Simulation summary

r²SCAN+rVV10 run on Im-3m Ir3Ge7(100) on I41/amd YSi2(001) (remark: the work of separation and contact potential missed their lab checks) finished: interface separation energy = 2.00 J/m², CPD = -0.15 eV